orthorhombic Ni6Pd5Pt (Immm, No. 71); r2SCAN with spin–orbit coupling; orbital moments (spins along b, Pt) 0.159 μB; orbital moments (spins along c, Pt) 0.143 μB
Mn2Pd3Ag (P4/mmm); r2SCAN with spin–orbit coupling; orbital moments (spins along c, Mn) 0.014 μB; orbital moments (spins along a, Mn) 0.013 μB
Mn2FeSi (I4/mmm); r2SCAN with spin–orbit coupling; orbital moments (spins along c, Fe) 0.024 μB; orbital moments (spins along c, Si) 0.002 μB; orbital moments (spins along a, Fe) 0.030 μB; orbital moments (spins along a, Si) 0.000 μB
ScFe2Si2 (I4/mmm); r2SCAN with spin–orbit coupling; orbital moments (spins along c, Sc) 0.006 μB; orbital moments (spins along c, Fe) 0.059 μB; orbital moments (spins along a, Sc) 0.013 μB; orbital moments (spins along a, Fe) 0.056 μB
hexagonal MnNi3 (P63/mmc, No. 194); r2SCAN with spin–orbit coupling; orbital moments (spins along c, Mn) 0.014 μB; orbital moments (spins along a, Mn) 0.013 μB
tetragonal Ba2CoZn4 (I4/mmm, No. 139); r2SCAN with spin–orbit coupling; orbital moments (spins along [110], Co) 0.068 μB; orbital moments (spins along c, Co) 0.054 μB
tetragonal FeAgGa (P4/nmm, No. 129); r2SCAN with spin–orbit coupling; orbital moments (spins along c, Fe) 0.047 μB; orbital moments (spins along c, Ga) -0.002 μB; orbital moments (spins along a, Fe) 0.049 μB; orbital moments (spins along a, Ga) -0.002 μB
Nb3Mo2Fe (Cmmm); r2SCAN with spin–orbit coupling; orbital moments (spins along a, Fe) 0.062 μB
monoclinic CoNi4Cu5 (C2/m, No. 12); r2SCAN with spin–orbit coupling; orbital moments (spins along [−0.85 0 1], Co) 0.072 μB
hexagonal Sc2MoFe3 (P63/mmc, No. 194); r2SCAN with spin–orbit coupling; orbital moments (spins along c, Fe) 0.044 μB; orbital moments (spins along a, Fe) 0.047 μB
trigonal CsCrW2O8 (P-3m1, No. 164); r2SCAN with spin–orbit coupling; orbital moments (spins along [−0.02 −0.04 1], Cr) -0.056 μB
orthorhombic ZrFe2CP (Cmcm, No. 63); r2SCAN with spin–orbit coupling; orbital moments (spins along a, Fe) 0.045 μB